{"compound": "HfZrSi2O8", "space_group": "I-4m2", "system": "+1.2% uniaxial strain along [100]", "method": "DFT (PBE)", "mean atomic volume [Å³ per atom]": 11}